| crystal | case | theory | remark | result |
|---|---|---|---|---|
| the reaction SiClN(C(CH3)(NCH3))(CH3)* → Me-amd* + SiCl* on Ni-terminated δ-Ni2Si(100) (axes b < a < c) | Me-amd: N,N'-dimethylacetamidinate | harmonic transition-state theory on rev-vdW-DF2 | this method missed its lab check on barriers | log10 of the forward rate constant in s⁻¹ (200 °C) 5.9; log10 of the forward rate constant in s⁻¹ (300 °C) 7.1; log10 of the forward rate constant in s⁻¹ (400 °C) 7.8; log10 of the backward rate constant in s⁻¹ (300 °C, per site at unit coverages) 9.6 |
| alpha-cristobalite SiO2 (101) surface carrying 4.9 × 10¹⁴ single silanols/cm² | band of the O-C stretch of CH3 bonded to O (mixed with the skeletal bend at Si bonded to C and three O; 2 modes per cell) at the reacting site after the step O-H* + SiPh(OMe)3 → O-SiPh(OMe)2* + MeOH, cell area 1.6 nm² | rev-vdW-DF2 | not checked against measurements; the product may have lower forms | infrared intensity (per cell, field normal to the surface) 9.6 km/mol |